formula; space group; system; functional; remark; E_form [eV]
LuPd3; Pm-3m, no. 221; neutral Lu-on-Pd antisite defect, 32-site supercell, μ_Lu at the Lu-rich limit; r²SCAN; doubtful; -1.47
NbZrCN; P4/mmm, no. 123; neutral C interstitial, supercell size: 32 atoms, reference: pure elements; TPSS; doubtful: it includes the strain energy of another functional's geometry; 4.29
IrCu; P-6m2, no. 187; neutral Cu vacancy defect, 36-site supercell, μ_Cu at the Cu-rich limit; GGA-PBEsol; -; 1.29
GeSi5N8; Pm; neutral Ge interstitial, 28-atom cell, from the pure elements; r²SCAN; doubtful: it includes the strain energy of another functional's geometry; 6.07
BiSb3Se3Te3; Cm, no. 8; neutral Sb vacancy defect (site 1 of 3), supercell size: 30 atoms, reference: pure elements; r²SCAN; doubtful: it includes the strain energy of another functional's geometry; 1.68
SrIn2P2; P63/mmc, no. 194; neutral In-on-Sr antisite defect, supercell size: 30 atoms, reference: pure elements; LDA; doubtful: it includes the strain energy of another functional's geometry; 3.28
MgTiO3; C2/m; neutral O vacancy (4-fold site), 30-atom cell, from the pure elements; TPSS; doubtful: it includes the strain energy of another functional's geometry; 5.59
ordered In0.5Al0.5P0.5Sb0.5; R3m, no. 160; neutral Sb-on-P antisite defect, supercell size: 28 atoms, reference: pure elements; GGA-PBE; -; 0.62
ordered Sn0.1Si0.4Ge0.5; I-4m2, no. 119; neutral Si interstitial, supercell size: 30 atoms, reference: pure elements; r²SCAN; -; 4.30
4H-silicon carbide; -; neutral C-on-Si antisite defect (site 2 of 2), 32-site supercell, μ_C at the C-rich limit; GGA-PBE; -; 3.27
ordered Si0.5Ge0.4375Sn0.0625; Cm, no. 8; neutral Sn-on-Si antisite defect (site 5 of 8), supercell size: 48 atoms, reference: pure elements; GGA-PBE; -; 0.33
ordered In0.25Ga0.75Se; P3m1, no. 156; neutral Se interstitial, supercell size: 32 atoms, reference: pure elements; r²SCAN; doubtful: it includes the strain energy of another functional's geometry; 0.67